Formula; Space group; Functional; Result
hexagonal Sm5Si3C; No. 193; DFT-r2SCAN; "NN Sm–C separation 2.54 Å; NN Sm–Si separation 3.09 Å"
cubic LiGdRhSb; No. 216; DFT-r2SCAN; "NN Gd–Rh separation 2.88 Å; NN Li–Gd separation 2.88 Å; NN Li–Sb separation 2.88 Å"
tetragonal MnZn6Al; No. 123; DFT-r2SCAN; "Zn–Zn nearest-neighbor distance 2.69 Å; NN Mn–Zn separation 2.71 Å; NN Zn–Al separation 2.73 Å"
orthorhombic K2N2SO5; No. 62; DFT-r2SCAN; "NN N–O separation 1.28 Å; N–N nearest-neighbor distance 1.29 Å; NN S–O separation 1.45 Å; NN K–O separation 2.83 Å"
Sr2NpTe4; Pbam; r2SCAN+rVV10; "NN Np–Te separation 3.00 Å; NN Sr–Te separation 3.28 Å"
monoclinic Sc5ZrN6; No. 12; DFT-r2SCAN; "NN Zr–N separation 2.24 Å; NN Sc–N separation 2.25 Å"
orthorhombic RbLuMnTe3; No. 63; r2SCAN+rVV10; "NN Mn–Te separation 2.68 Å; NN Lu–Te separation 3.04 Å; NN Rb–Te separation 3.65 Å"
orthorhombic Pt3Au5; No. 65; DFT-r2SCAN; "Pt–Pt nearest-neighbor distance 2.82 Å; NN Pt–Au separation 2.84 Å; Au–Au nearest-neighbor distance 2.85 Å"
orthorhombic BiAuO3; No. 57; DFT-r2SCAN; "NN Au–O separation 1.99 Å; NN Bi–O separation 2.29 Å"
orthorhombic yttrium monosilicide (YSi); No. 62; DFT-r2SCAN; "Si–Si nearest-neighbor distance 2.48 Å; NN Y–Si separation 2.95 Å"
Ruddlesden–Popper SrNd2Al2O7; -; DFT-r2SCAN; "NN Al–O separation 1.85 Å; NN Nd–O separation 2.38 Å; NN Sr–O separation 2.63 Å"
cubic EuPuF6; No. 225; DFT-r2SCAN; "NN Pu–F separation 2.23 Å; NN Eu–F separation 2.32 Å"
tetragonal Sr2NiRh4Sb3; No. 115; DFT-r2SCAN; "NN Ni–Rh separation 2.56 Å; NN Rh–Sb separation 2.56 Å; NN Sr–Rh separation 3.36 Å"
monoclinic CuBr2·4H2O; No. 14; r2SCAN+U+rVV10; "NN O–H separation 0.98 Å; NN Cu–O separation 1.97 Å; NN H–Br separation 2.40 Å"
triclinic MgFe2SbO6; No. 1; r2SCAN+U; "NN Sb–O separation 1.97 Å; NN Fe–O separation 1.98 Å; NN Mg–O separation 2.02 Å"
RbBiMn2Cl8; P-1; r2SCAN+U+rVV10; "NN Mn–Cl separation 2.42 Å; NN Bi–Cl separation 2.70 Å; NN Rb–Cl separation 3.17 Å"
tetragonal La2Cu2Ag; No. 127; DFT-r2SCAN; "Cu–Cu nearest-neighbor distance 2.51 Å; NN La–Cu separation 2.97 Å; NN Cu–Ag separation 3.10 Å"
orthorhombic Sc3HfP4; No. 65; DFT-r2SCAN; "NN Hf–P separation 2.63 Å; NN Sc–P separation 2.64 Å"
tetragonal MgPd2Al; No. 123; DFT-r2SCAN; "NN Pd–Al separation 2.61 Å; NN Mg–Pd separation 2.78 Å"
Sr3MgRu2O9; P-3m1; DFT-r2SCAN; "NN Ru–O separation 1.89 Å; NN Mg–O separation 2.03 Å; NN Sr–O separation 2.77 Å"
Ti4AlSnN2; P-6m2; DFT-r2SCAN; "NN Ti–N separation 2.09 Å; NN Ti–Al separation 2.83 Å; NN Ti–Sn separation 2.91 Å"
tetragonal MgIrPd2B; No. 123; DFT-r2SCAN; "NN Ir–B separation 2.03 Å; NN Pd–B separation 2.08 Å; NN Mg–Pd separation 2.91 Å"
rhombohedral cobalt(III) selenide (Co2Se3); No. 167; DFT-r2SCAN; NN Co–Se separation 2.35 Å
LaRhZn2; Cmcm; DFT-r2SCAN; "NN Rh–Zn separation 2.61 Å; NN La–Rh separation 2.63 Å"